The (111) surface of Li2O [Fm-3m] was studied in the study of adsorption in HSE06 (starting from r²SCAN's structures), where its adsorption energy of C by HSE06 equals 5.35 eV.